DFT results

At the r2SCAN ΔSCF on r2SCAN+rVV10 geometries level, a C atom (in CH3; bonded to 3 H, and to Al of the surface) of reacted SiMe3(NHSiMe3) (split into C5H16NSi2 (on Al and N) and CH3 (on Al)) on bare AlN(10-10) (coverage 0.59 per nm²) (remark: not checked against measurements; other products may be lower) shows a core-level C 1s binding-energy shift (relative to C bonded to 3 H and Si in gaseous SiMe3(NHSiMe3)) of -1.73 eV, an initial-state part of the C 1s shift (relative to C bonded to 3 H and Si in gaseous SiMe3(NHSiMe3)) of -0.41 eV and a final-state (screening) part of the C 1s shift (relative to C bonded to 3 H and Si in gaseous SiMe3(NHSiMe3)) of -1.32 eV. At the r2SCAN+rVV10 level, polar orthorhombic (Pca21) Hf0.5Zr0.5O2 with Na on 6.25% of the cation sites and compensating vacancies on 4.69% of the O sites (stress-free, one quasi-random Hf15Zr15Na2O61 cell, single domain, axis 1 the long one and 3 along the polarization as counted from fluorite) (remark: not checked against measurements) shows an elastic stiffness C11 of 290 GPa, an elastic stiffness C22 of 366 GPa, an elastic stiffness C33 of 381 GPa, an elastic stiffness C23 of 128 GPa, an elastic stiffness C13 of 106 GPa and an elastic stiffness C12 of 139 GPa.